Computed values

When a (001)-oriented surface of NaBiO$_{2}$ (P2$_{1}$/m) (d$_{slab}$ = 19.4 Å) is calculated with HSEsol (remark: doubtful: the cells may differ in a second way, such as a distortion that only some of them made, so their differences needn't come from the stated change), the electron affinity is 1.94 eV.
We ran HSE06@PBE on the (001) surface of GeSiO4 (P21) (7.1 Å film) and found that its electron affinity is 4.92 eV.
When a (100)-oriented surface of rutile titanium(IV) oxide (P4$_{2}$/mnm) (d$_{slab}$ = 6.9 Å) is calculated with GGA-PBEsol, the electron affinity is 5.69 eV. In the lab, TiO2 (rutile, P42/mnm) shows an electron affinity of 3.9 eV (approximate).
When a (11$\bar{2}$0)-oriented surface of α-germanium(II) telluride (d$_{slab}$ = 4.2 Å) is calculated with GGA-PBE, the electron affinity is 4.07 eV. As measured, GeTe (R3m) has an electron affinity of 4.2 eV (2e+20 carriers per cm³, from Al-Al2O3-GeTe junction, tunnelling).
We ran r²SCAN on a (001)-oriented surface of galena (lead monosulfide) (Fm$\bar{3}$m) (d$_{slab}$ = 14.7 Å) and found that its electron affinity is 3.35 eV. As measured, PbS (Fm-3m) has an electron affinity of 4.6 eV (300 K).
When the (11-20) surface of YAlO3 (R-3c) (5.3 Å film) is calculated with GGA-PBE, the electron affinity is 2.31 eV.
We ran GGA-PBE on a (11$\bar{2}$0)-oriented surface of ordered Sn$_{0.25}$Si$_{0.25}$Ge$_{0.5}$ (R3m) (H-terminated 6.2 Å slab) and found that its electron affinity is 3.23 eV.
When a (100)-oriented surface of ordered SrZr$_{0.5}$Ti$_{0.5}$O$_{3}$ (I4/m) (d$_{slab}$ = 8.4 Å) is calculated with r²SCAN, the electron affinity is 2.90 eV.
We ran GGA-PBEsol on the (010) surface of ScInN2 (C2/m) (6.5 Å film) and found that its electron affinity is 4.07 eV.
When a (11$\bar{2}$0)-oriented surface of ordered Cd$_{0.2}$Zn$_{0.8}$S (R3m) (d$_{slab}$ = 5.8 Å) is calculated with GGA-PBE, the electron affinity is 3.37 eV.
When an isolated sheet of GaSe (gallium monoselenide) is calculated with LDA, the electron affinity is 3.87 eV.
When a (11$\bar{2}$0)-oriented surface of KCaCO$_{3}$F (P$\bar{6}$m2) (d$_{slab}$ = 5.1 Å) is calculated with GGA-PBEsol, the electron affinity is 1.65 eV.
We ran r2SCAN+D3(BJ) on the (100) surface of GaAl2Sb2As (Imm2) (6.4 Å film) and found that its electron affinity is 4.80 eV.
We ran PBE0@PBE on an isolated sheet of PbSnO$_{2}$ (remark: doubtful) and found that its electron affinity is 1.32 eV.
When the (11-20) surface of NaLuS2 (R-3m) (7.7 Å film) is calculated with GGA-PBE, the electron affinity is 2.29 eV.
When a (11$\bar{2}$0)-oriented surface of ordered In$_{0.5}$Ga$_{0.5}$N (R3m) (d$_{slab}$ = 10.2 Å) is calculated with GGA-PBE, the electron affinity is 4.66 eV.
When a (11$\bar{2}$0)-oriented surface of ordered Ge$_{0.25}$Si$_{0.75}$ (P3m1) (H-terminated 3.8 Å slab) is calculated with GGA-PBEsol, the electron affinity is 2.71 eV.
We ran AM05 on the (101) surface of KInTe2 (I4/mcm) (8.5 Å film) and found that its electron affinity is 3.22 eV.
When a (100)-oriented surface of Ga$_{3}$As$_{2}$P (I$\bar{4}$m2) (d$_{slab}$ = 10.0 Å) is calculated with r²SCAN, the electron affinity is 4.17 eV.
When a (110)-oriented surface of zinc-blende mercury(II) selenide (d$_{slab}$ = 6.6 Å) is calculated with GGA-PBEsol, the electron affinity is 4.61 eV.
We ran LDA on a (010)-oriented surface of ordered Na$_{0.5}$Li$_{0.5}$S (C2/m) (d$_{slab}$ = 9.2 Å) and found that its electron affinity is 3.69 eV.
We ran GGA-PBE on a (11$\bar{2}$0)-oriented surface of beta-disodium disulfide (d$_{slab}$ = 9.0 Å) and found that its electron affinity is 2.67 eV.
We ran LDA on a (100)-oriented surface of ordered Ga$_{0.5}$Al$_{0.5}$P (Pmn2$_{1}$) (d$_{slab}$ = 3.8 Å) and found that its electron affinity is 4.07 eV.
When a (010)-oriented surface of ordered In$_{0.4}$Ga$_{0.6}$P (Cm) (d$_{slab}$ = 6.0 Å) is calculated with HSE06@PBE, the electron affinity is 4.51 eV.
When the (10-10) surface of wurtzite GaAs (P63mc) (14.0 Å film) is calculated with PBE0@PBE, the electron affinity is 3.59 eV. Experimentally, GaAs (cubic, F-43m) has an electron affinity of 4.07 eV.
We ran revPBE on a (100)-oriented surface of rutile germanium(IV) oxide (P4$_{2}$/mnm) (d$_{slab}$ = 20.1 Å) and found that its electron affinity is 6.54 eV.
When a (11$\bar{2}$0)-oriented surface of Li$_{2}$NbBiO$_{6}$ (R$\bar{3}$) (d$_{slab}$ = 7.9 Å) is calculated with GGA-PBE, the electron affinity is 6.14 eV.
When a (0001)-oriented surface of A-type scandium sesquioxide (d$_{slab}$ = 5.5 Å) is calculated with HSE, the electron affinity is 2.49 eV.
When the (110) surface of MgTe (F-43m) (9.2 Å film) is calculated with GGA-PBE, the electron affinity is 3.29 eV.
We ran PBE0@PBE on the (001) surface of rock-salt NaCl (Fm-3m) (14.0 Å film) and found that its electron affinity is 0.97 eV. In the lab, NaCl (Fm-3m) shows an electron affinity of 0.5 eV.
We ran RPBE on the (11-20) surface of Ge5Si (P3m1) (4.0 Å film, hydrogen-capped) and found that its electron affinity is 2.96 eV.
We ran GGA-PBEsol on a (110)-oriented surface of Sb$_{2}$AsS$_{2}$ (C2/m) (d$_{slab}$ = 14.7 Å) and found that its electron affinity is 4.84 eV.